Calculated properties

Calculations on EuHg2In [Fm-3m, No. 225] with DFT (r2SCAN) yield an electrons per atom (filled shells, In 5s) of 1.4, a band centre from the Fermi level (filled shells, In 5s) of -5.31 eV, an electrons per atom (filled shells, In 5p) of 2.6 and a band centre from the Fermi level (filled shells, In 5p) of -2.50 eV.
With DFT (r2SCAN), we obtain for Ti3Fe2Ni [P4/mmm, No. 123] an interband ε2 (0.5 eV) of 31, an interband ε2 (0.75 eV) of 31, an interband ε2 (1 eV) of 29, an interband ε2 (1.25 eV) of 25, an interband ε2 (1.5 eV) of 23 and an interband ε2 (2 eV) of 20.
Calculations on Na2LaHgF8 [P-1, No. 2] with DFT (r2SCAN) yield a net magnetic moment of 0.08 μB per atom.
Calculations on GaSnSe2 [I4/mcm, No. 140] with hybrid DFT (HSE06) yield a calculated band gap of 0.00 eV.
Calculations on Tl3BiPu2Se6 [C2/m] with r²SCAN+rVV10 yield a sizes of spin moments (with spin-orbit coupling, Pu) of 4.64 μB.
With hybrid DFT (HSE06), we obtain for LuAc2SbO7 [Imma, No. 74] a calculated band gap of 4.01 eV.
Calculations on C20H18N4NiO6 [P-1, No. 2] with r²SCAN+rVV10 yield an electron density of states mass of 4.6 m_e, an effective density of conduction states at 300 K of 2.5e+20 per cm³, a distance to the next conduction band of its spin of 0.10 eV, a distance to the conduction bottom of the other spin of 0.11 eV, a hole mass of 6.8 m_e and a hole density of states mass of 7.2 m_e.
With DFT (r2SCAN), we obtain for AcPuO5 [Immm, No. 71] a formation energy of -2.90 eV per atom.
Calculations on CrMnCo2 [P4/mmm, No. 123] with DFT (r2SCAN) yield a permittivity at 633 nm (ε1) of 8.9 and a permittivity at 633 nm (ε2) of 20.
With r²SCAN+rVV10, we obtain for C6H8Br2HgN2 [P-1] an elastic constant (C45) of 2.3 GPa, an elastic constant (C46) of 0.5 GPa and an elastic constant (C56) of 1.6 GPa.
With DFT (r2SCAN), we obtain for Ti4C3Sb [P6_3/mmc, No. 194] a plasma frequency of 4.13 eV, a rms Fermi velocity of 5.46 ×10⁵ m/s, a resistivity times mean free path of 17.5 ×10⁻¹⁶ Ω m², a lowest plasma frequency of 2.59 eV, a highest plasma frequency of 4.71 eV and a resistivity times mean free path along best axis of 13.9 ×10⁻¹⁶ Ω m².
Calculations on C18H14Cl4N2O6 [P-1, No. 2] with r²SCAN+rVV10 yield a bulk over shear modulus of 2.93, a longitudinal sound speed of 4.04 km/s, a transverse sound speed of 1.96 km/s, a mean sound speed of 2.20 km/s, a Debye temperature of 296 K and a minimum lattice thermal conductivity of 0.91 W/(m K).